| formula | symmetry | case | method | remark | theoretical bandgap [eV] |
|---|---|---|---|---|---|
| Na3BaSr2AsSb2 | Amm2, no. 38 | - | HSE | - | 1.56 |
| MnCoPtGa | F-43m, no. 216 | (110) facet, 4.2 Å thick layer | HSEsol | - | 0.00 |
| Ni2ZnSnPb3 | Cm | - | HSE | - | 0.00 |
| CsInVCl6 | P312 | - | HISS | not the ground state | 3.67 |
| Y2Ta2C3 | C2/m, no. 12 | (001) facet, 5.4 Å thick layer | DFT-LDA | - | 0.00 |
| Mg5SSe4 | Imm2 | - | GW (G₀W₀@r²SCAN) | - | 4.40 |
| NbIr2 | I41/amd, no. 141 | (001) facet, 6.0 Å thick layer | LDA (VWN) | - | 0.00 |
| YAuBi2 | P4/nmm, no. 129 | - | HSE | - | 0.00 |
| KClF2 | R-3m, no. 166 | (11-20) facet, 10.8 Å thick layer | HSEsol | - | 5.15 |
| Ta2TiNb12 | I4/m, no. 87 | - | HSE | - | 0.00 |
| TiTe4 | P4/mcc | (110) surface, 13.7 Å film | r²SCAN+SOC | - | 0.00 |
| ZrSn2Se6 | P-31c, no. 163 | - | HSE | doubtful | 0.46 |